amorphous La0.5Zr0.36Ti0.14O1.75; DFT-r2SCAN (remark: a learned potential made the glass); static relative permittivity εr: 25.4
amorphous Zn0.53Ge0.3W0.17O1.64; DFT-r2SCAN (remark: a learned potential made the glass); static relative permittivity εr: 11.1
amorphous C0.35Si0.25B0.2N0.2 (ρ = 2.934 g/cm³); r2SCAN+rVV10 (remark: a learned potential made the glass); tensile modulus: 316 GPa; average number of nearest neighbors per atom: 3.68; average bond length: 1.702 Å; per-atom formation energy: -0.146 eV per atom; scalar pressure: 3.7 GPa
amorphous Ge15Sb21Se35Te29; r2SCAN with HSE06's shift (remark: a learned potential made the glass); real part of the refractive index at 1550 nm: 3.428
B12Co15Fe73 glass; DFT-r2SCAN (remark: a learned potential made the glass); ρ: 7.653 g/cm^3; average number of nearest neighbors per atom: 12.5; average bond length: 2.511 Å; per-atom formation energy: 0.0549 eV per atom
amorphous Si0.52Al0.31Zr0.17OxNy (N/(N+O) = 0.52); r2SCAN with HSE06's shift (remark: a learned potential made the glass); calculated Tauc bandgap Eg: 3.87 eV; real part of the refractive index at 633 nm: 1.983
amorphous Ge15S50Te35; r2SCAN with HSE06's shift (remark: a learned potential made the glass; this method failed a lab check: Tauc gap, between like materials); calculated Tauc bandgap Eg: 0.971 eV
amorphous As46Ge24Te30; DFT-r2SCAN (remark: a learned potential made the glass); static relative permittivity εr: 19.9
amorphous Hf78Nb17Al5 oxide; r2SCAN with HSE06's shift (remark: a learned potential made the glass); calculated Tauc bandgap Eg: 4.31 eV; real part of the refractive index at 633 nm: 2.139
amorphous Y0.36Si0.28Al0.22Ta0.14O1.78; a learned potential; ρ: 4.477 g/cm^3; atomic density (N): 75.21 atoms/nm³; average cation coordination number: 5.311
amorphous H0.4Si0.3N0.2O0.1 (ρ = 2.102 g/cm³); r2SCAN+rVV10 (remark: a learned potential made the glass); tensile modulus: 61.0 GPa; average bond length: 1.725 Å; per-atom formation energy: -0.841 eV per atom; scalar pressure: 3.0 GPa
amorphous Pb0.5Zr0.5O1.5; DFT-r2SCAN (remark: a learned potential made the glass); static relative permittivity εr: 22.2
amorphous Si0.69Al0.24Ca0.07OxNy (N/(N+O) = 0.22); DFT-r2SCAN (remark: a learned potential made the glass); static relative permittivity εr: 6.22
amorphous Si0.94Sr0.06OxNy (N/(N+O) = 0.7); DFT-r2SCAN (remark: a learned potential made the glass); static relative permittivity εr: 7.79
amorphous Pb0.5Ba0.35Bi0.15O1.075; DFT-r2SCAN (remark: a learned potential made the glass); static relative permittivity εr: 15.0
amorphous Ge16Se84; r2SCAN with HSE06's shift (remark: a learned potential made the glass; this method failed a lab check: Tauc gap, between like materials); calculated Tauc bandgap Eg: 1.64 eV